LAK on r2SCAN geometries gives an O atom (bonded to 1 In and 2 Ga; 3.76 Å from the defect) at an O vacancy (charge +2; the missing O was bonded to 2 In and 2 Zn; nearest metals Zn at 2.0 Å, In at 2.2 Å, In at 2.5 Å, Zn at 2.6 Å and Ga at 3.1 Å) in glassy InGaZnO4 (remark: such values missed their lab check; a learned potential made the glass; includes a lasting rearrangement of the glass) a quadrupole coupling C_Q of ¹⁷O of 4.67 MHz.
r2SCAN+rVV10 gives the etch step (*O)3SiBr + HF(g) + H2O(g) → (*O)2SiBrF + *OH + H2O(g) (HF breaking the Si-O back bond, with H2O as the proton's relay) on single-silanol-terminated (101) surface of α-cristobalite SiO2 with a hydroxyl density of 4.9 nm⁻² (supercell cross-section 1.63 nm²) (remark: not checked against measurements) a co-adsorption energy of both molecules before reaction (negative if bound) of -1.40 eV, a reaction energy (from the separated reactants to the separated products) of 0.58 eV, a reaction energy (from the separated reactants to the separated products, at the best site found) of -0.45 eV and a reaction energy (from the separated reactants to the adsorbed products, before desorption) of -0.17 eV.